Computed values

## CaF2 (Fm-3m), substitutional O impurity at the F site next to a substitutional La impurity at the Ca site, charge 0
DFT (r2SCAN) results
remark: such values missed their lab check, which had only other elements
F 1s binding-energy shift from the defect-free crystal in the initial-state approximation (average of 3 atoms 2.4 Å from the defect center): 0.33 eV
Ca 2p binding-energy shift from the defect-free crystal in the initial-state approximation (average of 3 atoms 2.9 Å from the defect center): -0.32 eV
F 1s binding-energy shift from the defect-free crystal in the initial-state approximation (average of 3 atoms 3.0 Å from the defect center): 0.41 eV
initial-state F 1s core-level binding energy shift relative to the pristine crystal, averaged over 3 atoms at 3.6 Å from the defect center (lower value of 2 inequivalent site types at that distance): -0.16 eV
F 1s BE(defective) − BE(pristine), initial state only, single atom, higher-valued of 2 kinds of site at 3.6 Å from the defect centre: 0.26 eV
F 1s E_B(defective) − E_B(pristine) in the initial-state picture for an atom 4.0 Å from the defect centre: -0.06 eV